Simulation summary

At the HSE06 on r²SCAN geometries level, an O atom (bonded to 3 In; 3.08 Å from the defect) at an O vacancy (charge 0; the missing O was bonded to 1 In and 2 Ga; nearest metals In at 1.4 Å, Ga at 1.8 Å, Ga at 2.3 Å, In at 3.5 Å and In at 3.5 Å) in In-Ga-Zn oxide (amorphous, 3:1:1 metal atomic ratio) (remark: such values missed their lab check; a learned potential made the glass; it may ionize in a larger cell) shows a ¹⁷O quadrupolar coupling constant C_Q of 4.08 MHz.
According to HSE06 on r²SCAN geometries, an O atom (bonded to 3 Zn at 1.90 to 1.93 Å) in amorphous ternary oxide containing gallium and zinc in a mole ratio of 1 to 1 (undefected host, quenched structure no. 6) (remark: such values missed their lab check; a learned potential made the glass) has a ¹⁷O quadrupolar coupling constant C_Q of 3.44 MHz.
At the HSE06 on r²SCAN geometries level, an O atom (bonded to 2 Ga and 1 Zn at 1.83 to 2.03 Å) in amorphous ternary oxide containing gallium and zinc in a mole ratio of 2 to 1 (undefected host, quenched structure no. 4) (remark: such values missed their lab check; a learned potential made the glass; the sign means little, as η is near 1) shows a ¹⁷O quadrupolar coupling constant C_Q of 3.96 MHz.
At the r2SCAN meta-GGA level, an O atom (bonded to 3 In and 1 Ga; 3.90 Å from the defect) at an O vacancy holding two H (charge +2; as one H on metal and a hydroxyl; the missing O was bonded to 3 Ga; nearest metals Ga at 2.0 Å, Ga at 2.1 Å, Ga at 2.3 Å, Ga at 2.8 Å and Ga at 3.1 Å) in amorphous ternary oxide containing indium and gallium in a mole ratio of 1 to 2 (remark: such values missed their lab check; a learned potential made the glass) shows a ¹⁷O quadrupolar coupling constant C_Q of 1.43 MHz and a quadrupole asymmetry parameter η of 0.67.
At the LAK on r²SCAN geometries level, an O atom (bonded to 3 In and 1 Ga; 3.98 Å from the defect) at interstitial H (charge +1; as a hydroxyl; nearest metals In at 2.5 Å, In at 2.5 Å, In at 2.7 Å, Zn at 3.0 Å and In at 3.3 Å) in In-Ga-Zn oxide (amorphous, 2:1:2 metal atomic ratio) (remark: such values missed their lab check; a learned potential made the glass) shows a ¹⁷O quadrupolar coupling constant C_Q of 4.11 MHz.
At the LAK on r²SCAN geometries level, an O atom (bonded to 1 In, 1 Ga and 1 Zn; to 1 In and 2 Ga without the defect; 3.79 Å from the defect) at an O vacancy (charge 0; the missing O was bonded to 2 Ga and 1 Zn; nearest metals Ga at 0.9 Å, Ga at 2.0 Å, Zn at 2.2 Å, Zn at 2.9 Å and Ga at 3.2 Å) in In-Ga-Zn oxide (amorphous, 2:3:1 metal atomic ratio) (remark: such values missed their lab check; a learned potential made the glass; includes a lasting rearrangement of the glass) shows a ¹⁷O quadrupolar coupling constant C_Q of -4.05 MHz.
According to HSE06 on r²SCAN geometries, an O atom (bonded to 1 Ga and 3 Zn; 3.46 Å from the defect) at an O vacancy holding one H (charge +1; as H on metal; the missing O was bonded to 2 Ga and 2 Zn; nearest metals Zn at 1.8 Å, Ga at 1.9 Å, Ga at 2.4 Å, Zn at 2.4 Å and Ga at 3.5 Å) in In-Ga-Zn oxide (amorphous, 1:3:6 metal atomic ratio) (remark: such values missed their lab check; a learned potential made the glass) has a ¹⁷O quadrupolar coupling constant C_Q of 3.16 MHz.
At the HSE06 on r²SCAN geometries level, an O atom (bonded to 4 Zn at 1.88 to 2.02 Å) in In-Ga-Zn oxide (amorphous, 1:1:4 metal atomic ratio) (undefected host, quenched structure no. 6) (remark: such values missed their lab check; a learned potential made the glass) shows a ¹⁷O quadrupolar coupling constant C_Q of 2.66 MHz.
According to LAK on r²SCAN geometries, an O atom (bonded to 4 Zn; 3.31 Å from the defect) at interstitial H (charge -1; as H on metal; nearest metals Zn at 1.7 Å, Zn at 1.7 Å, Zn at 2.6 Å, Zn at 2.7 Å and Zn at 2.9 Å) in amorphous ternary oxide containing indium and zinc in a mole ratio of 1 to 2 (remark: such values missed their lab check; a learned potential made the glass; usually not the lowest form at this charge; includes a lasting rearrangement of the glass; the sign means little, as η is near 1) has a ¹⁷O quadrupolar coupling constant C_Q of 2.15 MHz.
At the HSE06 on r²SCAN geometries level, an O atom (bonded to 3 Ga; to 4 Ga without the defect; 2.93 Å from the defect) at an O vacancy holding two H (charge +2; as one H on metal and a hydroxyl; the missing O was bonded to 3 Ga; nearest metals Ga at 1.8 Å, Ga at 2.1 Å, Ga at 2.1 Å, Ga at 3.1 Å and Ga at 3.6 Å) in amorphous ternary oxide containing indium and gallium in a mole ratio of 1 to 5 (remark: such values missed their lab check; a learned potential made the glass) shows a ¹⁷O quadrupolar coupling constant C_Q of 5.72 MHz.
At the LAK on r²SCAN geometries level, an O atom (bonded to 1 In, 1 Ga and 1 Zn; to 2 In, 1 Ga and 1 Zn without the defect; 2.91 Å from the defect) at interstitial H (charge +1; as a hydroxyl; nearest metals Ga at 2.4 Å, In at 2.6 Å, Zn at 2.7 Å, Ga at 2.9 Å and Zn at 3.4 Å) in low-density non-crystalline InGaZnO<sub>4</sub> (mass density 5.24 g/cm³) (remark: such values missed their lab check; a learned potential made the glass) shows a ¹⁷O quadrupolar coupling constant C_Q of 3.79 MHz.
According to HSE06 on r²SCAN geometries, an O atom (bonded to 4 Zn; 2.87 Å from the defect) at an O vacancy (charge 0; the missing O was bonded to 4 Zn; nearest metals Zn at 1.6 Å, Zn at 1.7 Å, Zn at 1.7 Å, Zn at 2.0 Å and Zn at 3.1 Å) in amorphous ternary oxide containing gallium and zinc in a mole ratio of 1 to 5 (remark: such values missed their lab check; a learned potential made the glass) has a ¹⁷O quadrupolar coupling constant C_Q of 2.69 MHz.
At the HSE06 on r²SCAN geometries level, an O atom (bonded to 2 Ga and 1 Zn; 2.88 Å from the defect) at interstitial H (charge -1; as H on metal; nearest metals Ga at 1.6 Å, Zn at 2.4 Å, Ga at 2.8 Å, Zn at 2.9 Å and Ga at 3.0 Å) in In-Ga-Zn oxide (amorphous, 1:4:1 metal atomic ratio) (remark: such values missed their lab check; a learned potential made the glass; usually not the lowest form at this charge) shows a ¹⁷O quadrupolar coupling constant C_Q of 5.40 MHz.
According to LAK on r²SCAN geometries, an O atom (bonded to 2 In and 1 Zn; 3.07 Å from the defect) at an O vacancy holding one H (charge -1; as H on metal; the missing O was bonded to 3 In and 1 Zn; nearest metals In at 1.9 Å, Zn at 2.2 Å, In at 2.3 Å, In at 2.5 Å and Ga at 3.2 Å) in In-Ga-Zn oxide (amorphous, 4:1:1 metal atomic ratio) (remark: such values missed their lab check; a learned potential made the glass; it may ionize in a larger cell; metals trap two of the electrons, and in HSE06 such forms are almost never as stable as charge +1) has a ¹⁷O quadrupolar coupling constant C_Q of 5.00 MHz.
According to r2SCAN meta-GGA, an O atom (bonded to 1 In and 3 Zn; to 4 Zn without the defect; 2.52 Å from the defect) at interstitial H (charge -1; as H on metal; nearest metals Zn at 1.7 Å, Zn at 1.7 Å, Zn at 1.9 Å, Zn at 3.1 Å and Zn at 3.2 Å) in amorphous ternary oxide containing indium and zinc in a mole ratio of 1 to 5 (remark: such values missed their lab check; a learned potential made the glass; usually not the lowest form at this charge; the sign means little, as η is near 1) has a ¹⁷O quadrupolar coupling constant C_Q of -3.56 MHz and a quadrupole asymmetry parameter η of 0.93.
At the LAK on r²SCAN geometries level, an O atom (bonded to 1 In, 1 Ga and 2 Zn; 3.95 Å from the defect) at an O vacancy (charge +2; the missing O was bonded to 3 In and 1 Zn; nearest metals In at 2.1 Å, In at 2.4 Å, In at 2.7 Å, Zn at 2.8 Å and Zn at 3.4 Å) in In-Ga-Zn oxide (amorphous, 2:1:3 metal atomic ratio) (remark: such values missed their lab check; a learned potential made the glass; includes a lasting rearrangement of the glass) shows a ¹⁷O quadrupolar coupling constant C_Q of 1.71 MHz.
According to HSE06 on r²SCAN geometries, an O atom (bonded to 3 In; 2.80 Å from the defect) at an O vacancy holding two H (charge 0; as two H on metals; the missing O was bonded to 2 Ga and 1 Zn; nearest metals Ga at 1.6 Å, Ga at 2.1 Å, Zn at 2.1 Å, Ga at 3.2 Å and In at 3.5 Å) in amorphous In-Ga-Zn oxide (In:Ga:Zn = 10:1:1) (remark: such values missed their lab check; a learned potential made the glass; includes a lasting rearrangement of the glass) has a ¹⁷O quadrupolar coupling constant C_Q of 2.88 MHz.
At the r2SCAN meta-GGA level, an O atom (bonded to 4 Zn at 1.92 to 2.11 Å) in amorphous ternary oxide containing gallium and zinc in a mole ratio of 1 to 2 (undefected host, quenched structure no. 7) (remark: such values missed their lab check; a learned potential made the glass) shows a ¹⁷O quadrupolar coupling constant C_Q of 1.71 MHz and a quadrupole asymmetry parameter η of 0.44.
According to HSE06 on r²SCAN geometries, an O atom (bonded to 2 In and 2 Zn; 2.64 Å from the defect) at an O vacancy (charge +2; the missing O was bonded to 2 In, 1 Ga and 1 Zn; nearest metals In at 2.1 Å, Zn at 2.3 Å, Ga at 2.5 Å, In at 2.7 Å and In at 3.4 Å) in In-Ga-Zn oxide (amorphous, 4:2:3 metal atomic ratio) (remark: such values missed their lab check; a learned potential made the glass) has a ¹⁷O quadrupolar coupling constant C_Q of 3.37 MHz.
According to r2SCAN meta-GGA, an O atom (bonded to 3 In; 2.98 Å from the defect) at an O vacancy with one H 3.8 Å away (charge -1; as H on metal; the missing O was bonded to 3 In; the metals nearest to the vacant site are In at 1.8 Å, In at 1.9 Å, In at 2.2 Å, In at 3.5 Å and In at 3.5 Å) in amorphous In<sub>2</sub>O<sub>3</sub> (remark: such values missed their lab check; a learned potential made the glass; it may ionize in a larger cell; metals trap two of the electrons, and in HSE06 such forms are almost never as stable as charge +1) has a ¹⁷O quadrupolar coupling constant C_Q of 5.38 MHz and a quadrupole asymmetry parameter η of 0.22.
According to HSE06 on r²SCAN geometries, an O atom (bonded to 1 In, 1 Ga and 1 Zn; 2.67 Å from the defect) at an O vacancy holding one H (charge +1; as H on metal; the missing O was bonded to 1 In, 1 Ga and 1 Zn; nearest metals Ga at 1.7 Å, Zn at 1.8 Å, In at 2.3 Å, Zn at 3.4 Å and In at 3.5 Å) in In-Ga-Zn oxide (amorphous, 5:1:3 metal atomic ratio) (remark: such values missed their lab check; a learned potential made the glass) has a ¹⁷O quadrupolar coupling constant C_Q of 4.48 MHz.
According to LAK on r²SCAN geometries, an O atom (bonded to 2 Ga and 1 Zn; 2.66 Å from the defect) at an O vacancy holding one H (charge -1; as H on metal; the missing O was bonded to 2 Ga and 1 Zn; nearest metals Ga at 1.6 Å, Ga at 1.6 Å, Zn at 2.3 Å, Ga at 2.9 Å and Ga at 3.1 Å) in amorphous Ga-Zn oxide (Ga:Zn = 5:1) (remark: such values missed their lab check; a learned potential made the glass; metals trap two of the electrons) has a ¹⁷O quadrupolar coupling constant C_Q of 5.26 MHz.
According to r2SCAN meta-GGA, an O atom (bonded to 3 In and 1 Ga; 3.09 Å from the defect) at an O vacancy holding one H (charge +1; as H on metal; the missing O was bonded to 4 In; nearest metals In at 2.0 Å, In at 2.2 Å, In at 2.3 Å, In at 2.6 Å and In at 3.6 Å) in amorphous ternary oxide containing indium and gallium in a mole ratio of 2 to 1 (remark: such values missed their lab check; a learned potential made the glass) has a ¹⁷O quadrupolar coupling constant C_Q of 1.57 MHz and a quadrupole asymmetry parameter η of 0.25.
According to LAK on r²SCAN geometries, an O atom (bonded to 4 In; 3.26 Å from the defect) at an O vacancy (charge 0; the missing O was bonded to 3 In; nearest metals In at 1.6 Å, In at 1.9 Å, In at 2.1 Å, In at 3.6 Å and In at 3.6 Å) in amorphous ternary oxide containing indium and zinc in a mole ratio of 5 to 1 (remark: such values missed their lab check; a learned potential made the glass) has a ¹⁷O quadrupolar coupling constant C_Q of 1.52 MHz.
At the r2SCAN meta-GGA level, an O atom (bonded to 2 In and 2 Zn; to 3 In and 1 Zn without the defect; 1.64 Å from the defect) at an O vacancy (charge +2; the missing O was bonded to 1 In and 3 Zn; nearest metals Zn at 1.9 Å, Zn at 2.3 Å, Zn at 2.4 Å, In at 2.5 Å and In at 3.3 Å) in amorphous ternary oxide containing indium and zinc in a mole ratio of 2 to 1 (remark: such values missed their lab check; a learned potential made the glass) shows a ¹⁷O quadrupolar coupling constant C_Q of -2.61 MHz and a quadrupole asymmetry parameter η of 0.68.
At the r2SCAN meta-GGA level, an O atom (bonded to 4 In; 2.98 Å from the defect) at interstitial H (charge +1; as a hydroxyl; nearest metals Ga at 2.4 Å, In at 2.6 Å, In at 2.7 Å, In at 2.8 Å and In at 3.1 Å) in amorphous ternary oxide containing indium and gallium in a mole ratio of 3 to 1 (remark: such values missed their lab check; a learned potential made the glass) shows a ¹⁷O quadrupolar coupling constant C_Q of 2.81 MHz and a quadrupole asymmetry parameter η of 0.54.
At the r2SCAN meta-GGA level, an O atom (bonded to 4 In at 2.16 to 2.26 Å) in In-Ga-Zn oxide (amorphous, 5:1:6 metal atomic ratio) (undefected host, quenched structure no. 6) (remark: such values missed their lab check; a learned potential made the glass) shows a ¹⁷O quadrupolar coupling constant C_Q of 1.80 MHz and a quadrupole asymmetry parameter η of 0.89.
At the LAK on r²SCAN geometries level, an O atom (bonded to 2 In and 2 Ga; 2.72 Å from the defect) at an O vacancy (charge 0; the missing O was bonded to 1 In and 2 Ga; nearest metals Ga at 1.6 Å, In at 1.9 Å, Ga at 2.4 Å, Zn at 2.8 Å and In at 3.6 Å) in In-Ga-Zn oxide (amorphous, 1:2:1 metal atomic ratio) (remark: such values missed their lab check; a learned potential made the glass) shows a ¹⁷O quadrupolar coupling constant C_Q of -1.87 MHz.